CsI (Fm-3m): calculated and measured properties

Lattice constant a
- calculated, DFT (PBEsol): 7.646 Å
- calculated, DFT (r2SCAN): 7.793 Å
- calculated, DFT (PBE): 7.861 Å
- lab: 7.66 Å (β, rock-salt)